First-principles data

alpha-cristobalite SiO₂ (P4₁2₁2) by GW (G0W0@r2SCAN) => theoretical energy gap 9.60 eV [measured: SiO2 (amorphous, fused silica): band gap = 8.9 eV]
cesium barium bismuth iodide (Cs₂Ba₂BiI₃) (R-3m) by r²SCAN => atomic volume 52.4 Å³/atom
rubidium ruthenium oxide (RbRuO₄) (Pnma) by r²SCAN => atomic volume 17.9 Å³/atom
titanium tantalum boride (TiTa₂B₆) (P6/mmm) by PBE => total magnetic moment per atom 0.00 μB/atom
HgGa4Sb4Se (R3m) by HSE06 => theoretical energy gap 0.46 eV
Na₄GeO₄ (P-42₁c) by r²SCAN => density ρ 3.30 g/cm^3, energy above the convex hull of competing phases 42 meV per atom, cohesive energy 4.00 eV atom⁻¹
niobium vanadium molybdenum boride (NbVMo₂B₄) (Amm2) by r²SCAN => density ρ 7.67 g/cm^3, energy above the convex hull of competing phases 17 meV per atom, cohesive energy 6.59 eV atom⁻¹, electronic density of states at the Fermi level N(EF) 0.44 per eV per atom
half-Heusler HfPdSn by PBEsol => ΔHf -0.75 eV atom⁻¹
barium magnesium titanium nitride (BaMg₃TiN₄) (Cm) by r²SCAN => ΔHf -1.20 eV atom⁻¹
sodium cobalt oxide (NaCo₂O₄) (Pmmn), double counting: following, kelvin: 600 by PBEsol+DMFT at 600 K, paramagnetic => PM-state E_gap (DMFT) 0.0 eV, mass enhancement m*/m from DFT+DMFT 1.8, largest persistent on-site moment along one axis in the paramagnetic DMFT solution 0.5 Bohr magnetons, largest instantaneous local magnetic moment along one axis from DMFT 1.35 Bohr magnetons
cesium zirconium arsenide (CsZr₅As₃) (Cmcm) by r²SCAN => ΔHf -0.62 eV atom⁻¹
barium molybdenum sulfide (Ba₄Mo₉S₂₂) (P-1) by r2SCAN+rVV10 => total magnetic moment per atom 0.00 μB/atom